| crystal | system | theory | remark | shortest edge of the pseudocubic cell [Å] | middle edge of the pseudocubic cell [Å] | longest edge of the pseudocubic cell [Å] |
|---|---|---|---|---|---|---|
| vacancy-compensated Mg-doped Pca2₁ Hf0.5Zr0.5O2, Mg on 3.12% of cation sites and vacancies on 1.56% of O sites | coherent with the (111) plane of the polar phase at +2% biaxial strain, in its own most stable orientation, one SQS supercell (Zr16Hf15MgO63) | DFT-LDA | not checked against measurements | 5.042 | 5.052 | 5.230 |
| Gd-substituted m-phase Hf0.5Zr0.5O2 (P21/c) with a Gd cation fraction of 6.25% and a compensating O-vacancy fraction of 1.56% | coherent with the (001) plane of the polar phase at +3% biaxial strain, in its own most stable orientation, one SQS supercell (Hf15Zr15Gd2O63) | DFT-LDA | not checked against measurements | 5.082 | 5.166 | 5.369 |
| tetragonal polymorph of HfO2 (P42/nmc) with titanium replacing 12.5% of the host cations | coherent with the (001) plane of the polar phase at 0% biaxial strain, in its own most stable orientation, one SQS supercell (Hf28Ti4O64) | r2SCAN+rVV10 | not checked against measurements; the tetragonal cell is distorted, and is tetragonal only on average | 4.978 | 5.056 | 5.212 |
| 6.25 cat.% Sr-doped HfO2 in the m-phase (P21/c) with 3.12% of its O sites vacant for charge balance and the dopants progressively filling adjoining cation layers perpendicular to the b direction of the ferroelectric cell | Hf30Sr2O62 cell at its equilibrium lattice parameters | GGA-PBEsol | not checked against measurements | 5.104 | 5.228 | 5.296 |
| ZrO2:Y (monoclinic P21/c, 6.25 cat.% Y, compensating V_O at 1.56% of O sites, dopants sequentially filling adjacent cation planes ⊥ polar-phase c axis) | Zr30Y2O63 cell at its equilibrium lattice parameters | GGA-PBEsol | - | 5.156 | 5.217 | 5.317 |
| Yb-substituted m-phase HfO2 (P21/c) with an Yb cation fraction of 6.25% and a compensating O-vacancy fraction of 1.56% | zero external stress, random alloy modelled by one Hf30Yb2O63 SQS | HSE | not checked against measurements | 5.144 | 5.189 | 5.312 |
| O-deficient Sn-doped monoclinic HfO2 (P21/c), 3.12% of cations replaced by Sn and 1.56% of O sites vacant without charge compensation | zero external stress, random alloy modelled by one Hf31SnO63 SQS | DFT-LDA | not checked against measurements | 5.037 | 5.149 | 5.213 |
| P42/nmc tetragonal HfO2, Cr on 6.25% of cation sites, compensating O vacancies on 1.56% of O sites | zero external stress, random alloy modelled by one Hf30Cr2O63 SQS | r²SCAN | not checked against measurements; the tetragonal cell is distorted, and is tetragonal only on average | 5.061 | 5.078 | 5.233 |
| gallium and tantalum co-doped Hf0.5Zr0.5O2, monoclinic P21/c polymorph, 6.25% and 6.25% of cation sites respectively | zero external stress, random alloy modelled by one Hf14Zr14Ga2Ta2O64 SQS | r²SCAN | not checked against measurements | 5.112 | 5.157 | 5.319 |
| tetragonal (P42/nmc) ZrO2 with La on 3.12% of the cation sites and Cl on 1.56% of the anion sites | stress-free, one quasi-random Zr31LaO63Cl cell | r2SCAN+rVV10 | not checked against measurements; the tetragonal cell is distorted, and is tetragonal only on average | 5.125 | 5.132 | 5.273 |
| antipolar orthorhombic (Pbca) Hf0.5Zr0.5O2 | clamped to the polar phase's (111) plane at -3% biaxial strain, in its own lowest orientation, one quasi-random Hf16Zr16O64 cell | r2SCAN+rVV10 | not checked against measurements | 4.966 | 5.012 | 5.180 |
| ZrO2, tetragonal, S.G. P42/nmc, cation sites 12.5% Gd and 12.5% Ta | zero external stress, random alloy modelled by one Zr24Gd4Ta4O64 SQS | DFT-LDA | not checked against measurements | 5.069 | 5.084 | 5.125 |
| tetragonal (P42/nmc) HfO2 with Al on 6.25% of the cation sites and P on 6.25% of the cation sites | stress-free, one quasi-random Hf28Al2P2O64 cell | r²SCAN | not checked against measurements; the tetragonal cell is distorted, and is tetragonal only on average | 5.025 | 5.058 | 5.200 |
| Hf0.5Zr0.5O2, tetragonal, S.G. P42/nmc, cation sites 12.5% Y and 12.5% Nb | zero external stress, random alloy modelled by one Hf12Zr12Y4Nb4O64 SQS | DFT-LDA | not checked against measurements | 5.046 | 5.061 | 5.111 |
| tetragonal (P42/nmc) HfO2 with Ca on 3.12% of the cation sites and compensating vacancies on 1.56% of the O sites | clamped to the polar phase's (111) plane at 0% biaxial strain, in its own lowest orientation, one quasi-random Hf31CaO63 cell | r²SCAN | not checked against measurements; the tetragonal cell is distorted, and is tetragonal only on average | 5.077 | 5.090 | 5.186 |
| Sn-doped non-polar orthorhombic HfO2 (Pbcn), Sn on 6.25% of cation sites, 3.12% of O sites vacant and uncompensated | zero external stress, random alloy modelled by one Hf30Sn2O62 SQS | r²SCAN | not checked against measurements | 4.905 | 5.218 | 5.729 |